First-principles data

At the r2SCAN meta-GGA level, Pd₂As₂O₇ in C2/c shows a formation energy of -0.9 eV per atom. At the r2SCAN meta-GGA level, ZrMnSr₂Se₅ in Cmc2₁ shows a mean spins with what they induce (Mn) of 4.92 μB. At the r²SCAN+rVV10 level, Tl5BrCl5 in C2/m shows a nearest neighbours (Tl–Cl) of 2.94 Å and a nearest neighbours (Tl–Br) of 3.05 Å. At the r²SCAN+rVV10 level, OsK₂CsBr₈ in P2/m shows a nearest neighbours (Os–Br) of 2.49 Å, a nearest neighbours (Br–Br) of 2.95 Å, a nearest neighbours (K–Br) of 3.20 Å and a nearest neighbours (Cs–Br) of 3.77 Å. At the r2SCAN meta-GGA level, WMg₂B₆ in P6/mmm shows a volume of 9 Å³ per atom. According to r²SCAN+rVV10, ordered ScSI₀.₅Cl₀.₅ in Pmm2 has an electron mass (along b) of 1.3 m_e, an electron mass (along a) of 2.3 m_e and an electron mass (along c) of 2.8 m_e. According to r2SCAN meta-GGA, TcRbCsF₆ in P-31c has a formation energy of -2.8 eV per atom. At the r2SCAN meta-GGA level, Zn₃AuNi₂Hf₃ in P-62m shows a states at the Fermi level per eV per atom of its element (Hf 5d) of 0.83, a states at the Fermi level per eV per atom of its element (Ni 3d) of 0.34, a states at the Fermi level per eV per atom of its element (Au 5d) of 0.072 and a states at the Fermi level per eV per atom of its element (Zn 3d) of 0.010. At the r²SCAN with spin–orbit coupling level, Sb₂CNH₃F₁₄ in P2₁/m shows a valence spin splitting of 0.00 meV, a valence spin splitting coefficient α of 0.00 eV Å, a conduction spin splitting of 0.00 meV and a conduction spin splitting coefficient α of 0.00 eV Å. At the r2SCAN meta-GGA level, ZrCe₅N₆ in C2/m shows a formation energy of -1.7 eV per atom. At the r2SCAN meta-GGA level, RuTiO₄ in Cmmm shows a reflectance (450 nm) of 29 %, a reflectance (550 nm) of 21 %, a reflectance (633 nm) of 32 % and a reflectance (650 nm) of 36 %. At the r²SCAN+rVV10 level, C₁₄H₁₂CdN₄O₅S₂ in C2/c shows an elastic constant (C46) of -5.8 GPa.